DFT results

r²SCAN gives an O atom (bonded to 1 In and 2 Ga; 3.83 Å from the defect) at interstitial H (charge -1; as a hydroxyl; nearest metals Zn at 2.4 Å, In at 2.6 Å, In at 2.6 Å, Zn at 2.8 Å and In at 3.2 Å) in amorphous InGaZnO4 (a-InGaZnO4) (remark: not checked against measurements; a learned potential made the glass; it may ionize in a larger cell; metals trap two of the electrons, and in HSE06 such forms are almost never as stable as charge +1; includes a lasting rearrangement of the glass; without the cell's charged background, about 0.2 eV higher per unit of positive charge; with the core hole its sign may differ) an initial-state ΔBE(O 1s) vs. the O mean in the defect-free film of 0.06 eV and a defect-induced initial-state shift in the O 1s binding energy of the same atom of 0.14 eV.